First-principles data

* amorphous InGaZnO4 (cooled at 3 K/ps), In atom (neighbours O at 2.10, 2.11, 2.17, 2.17 and 2.35 Å; H at 2.17 Å; nearest metal Zn at 3.08 Å; 2.17 Å from the defect) at an O vacancy holding one H (charge 0; as H on metal; the missing O was bonded to 2 In, 1 Ga and 1 Zn; nearest metals Zn at 1.9 Å, Ga at 1.9 Å, In at 2.0 Å, In at 2.4 Å and Zn at 3.2 Å): DFT (r2SCAN) (remark: a learned potential made the glass; it may ionize in a larger cell; this form is never the stable one in HSE06) atomic s spin population ρs in the PAW sphere 0.003 electrons, p spin population ρp inside the atom's PAW sphere 0.005 electrons, spin-up minus spin-down d occupation in the atom's PAW sphere 0.004 electrons